{"compound": "Sc2MoO6", "space_group": "#150", "method": "DD-RSH-CAM with spin-orbit coupling", "calculated excess of the least direct gap over the band gap by DD-RSH-CAM [eV]": 0.13}
{"compound": "Ca4ZnO5", "space_group": "#79", "method": "DD-RSH-CAM with spin-orbit coupling", "calculated excess of the least direct gap over the band gap by DD-RSH-CAM [eV]": 0.01}
{"compound": "Zn4Se3S", "space_group": "#121", "method": "DD-RSH-CAM with spin-orbit coupling", "calculated excess of the least direct gap over the band gap by DD-RSH-CAM [eV]": 0.00}
{"compound": "Zr3SnO8", "space_group": "#3", "method": "DD-RSH-CAM with spin-orbit coupling", "calculated excess of the least direct gap over the band gap by DD-RSH-CAM [eV]": 0.13}
{"compound": "Cd2Zn2TeSe3", "space_group": "#5", "method": "DD-RSH-CAM with spin-orbit coupling", "calculated excess of the least direct gap over the band gap by DD-RSH-CAM [eV]": 0.00}
{"compound": "Cd4Te2SeS", "space_group": "#121", "method": "DD-RSH-CAM with spin-orbit coupling", "calculated excess of the least direct gap over the band gap by DD-RSH-CAM [eV]": 0.00}
{"compound": "CdIn2S4", "space_group": "#227", "method": "DD-RSH-CAM with spin-orbit coupling", "calculated excess of the least direct gap over the band gap by DD-RSH-CAM [eV]": 0.10}
{"compound": "luzonite Ga3AlAs4", "space_group": "P-43m", "method": "DD-RSH-CAM with spin-orbit coupling", "calculated excess of the least direct gap over the band gap by DD-RSH-CAM [eV]": 0.00}
{"compound": "CuCd2GaTe4", "space_group": "#121", "method": "DD-RSH-CAM with spin-orbit coupling", "calculated excess of the least direct gap over the band gap by DD-RSH-CAM [eV]": 0.00}
{"compound": "KAg2SbS4", "space_group": "P3221", "method": "DD-RSH-CAM with spin-orbit coupling", "calculated excess of the least direct gap over the band gap by DD-RSH-CAM [eV]": 0.15}
{"compound": "K4Hf5O12", "space_group": "#164", "method": "DD-RSH-CAM with spin-orbit coupling", "calculated excess of the least direct gap over the band gap by DD-RSH-CAM [eV]": 0.00}
{"compound": "CdIn2GeN4", "space_group": "I-42m", "method": "DD-RSH-CAM with spin-orbit coupling", "calculated excess of the least direct gap over the band gap by DD-RSH-CAM [eV]": 0.00}
{"compound": "Na3Ca3AlP4", "space_group": "P63mc", "method": "DD-RSH-CAM", "calculated excess of the least direct gap over the band gap by DD-RSH-CAM [eV]": 0.00}
{"compound": "MgHfO3", "space_group": "#161", "method": "DD-RSH-CAM with spin-orbit coupling", "calculated excess of the least direct gap over the band gap by DD-RSH-CAM [eV]": 0.00}
{"compound": "SrAl4O7", "space_group": "C2/c", "method": "DD-RSH-CAM with spin-orbit coupling", "calculated excess of the least direct gap over the band gap by DD-RSH-CAM [eV]": 0.00}
{"compound": "Ag3AsS4", "space_group": "#31", "method": "DD-RSH-CAM with spin-orbit coupling", "calculated excess of the least direct gap over the band gap by DD-RSH-CAM [eV]": 0.04}
{"compound": "Ag2SiS3", "space_group": "#36", "method": "DD-RSH-CAM with spin-orbit coupling", "calculated excess of the least direct gap over the band gap by DD-RSH-CAM [eV]": 0.45}
{"compound": "Pb3TiO5", "space_group": "#11", "method": "DD-RSH-CAM with spin-orbit coupling", "calculated excess of the least direct gap over the band gap by DD-RSH-CAM [eV]": 0.60}
{"compound": "SrCaHf2O6", "space_group": "#44", "method": "DD-RSH-CAM with spin-orbit coupling", "calculated excess of the least direct gap over the band gap by DD-RSH-CAM [eV]": 0.02}
{"compound": "CuAu-ordered InAlAs2", "space_group": "P-4m2", "method": "DD-RSH-CAM with spin-orbit coupling", "calculated excess of the least direct gap over the band gap by DD-RSH-CAM [eV]": 0.00}
{"compound": "GaAl3O6", "space_group": "R-3", "method": "DD-RSH-CAM with spin-orbit coupling", "calculated excess of the least direct gap over the band gap by DD-RSH-CAM [eV]": 0.03}
{"compound": "Sr3Sc4O9", "space_group": "R3", "method": "DD-RSH-CAM with spin-orbit coupling", "calculated excess of the least direct gap over the band gap by DD-RSH-CAM [eV]": 0.06}
{"compound": "CaGa4O7", "space_group": "#15", "method": "DD-RSH-CAM with spin-orbit coupling", "calculated excess of the least direct gap over the band gap by DD-RSH-CAM [eV]": 0.00}
{"compound": "MgZn3O4", "space_group": "#221", "method": "DD-RSH-CAM with spin-orbit coupling", "calculated excess of the least direct gap over the band gap by DD-RSH-CAM [eV]": 0.93}
{"compound": "rosiaite-type CaSb2O6", "method": "DD-RSH-CAM with spin-orbit coupling", "calculated excess of the least direct gap over the band gap by DD-RSH-CAM [eV]": 0.26}
{"compound": "AgHg2AlSe4", "space_group": "#121", "method": "DD-RSH-CAM with spin-orbit coupling", "calculated excess of the least direct gap over the band gap by DD-RSH-CAM [eV]": 0.00}
{"compound": "In3GaO6", "space_group": "#148", "method": "DD-RSH-CAM with spin-orbit coupling", "calculated excess of the least direct gap over the band gap by DD-RSH-CAM [eV]": 0.09}
{"compound": "GeSi2Se6", "space_group": "#72", "method": "DD-RSH-CAM with spin-orbit coupling", "calculated excess of the least direct gap over the band gap by DD-RSH-CAM [eV]": 0.18}
{"compound": "BeCdSn2P4", "space_group": "#82", "method": "DD-RSH-CAM with spin-orbit coupling", "calculated excess of the least direct gap over the band gap by DD-RSH-CAM [eV]": 0.00}
{"compound": "β-CsBiS2", "method": "DD-RSH-CAM with spin-orbit coupling", "calculated excess of the least direct gap over the band gap by DD-RSH-CAM [eV]": 0.19}
{"compound": "BeCdSi2P4", "space_group": "#82", "method": "DD-RSH-CAM with spin-orbit coupling", "calculated excess of the least direct gap over the band gap by DD-RSH-CAM [eV]": 0.01}
{"compound": "Ag2HgSiSeS3", "space_group": "#8", "method": "DD-RSH-CAM with spin-orbit coupling", "calculated excess of the least direct gap over the band gap by DD-RSH-CAM [eV]": 0.22}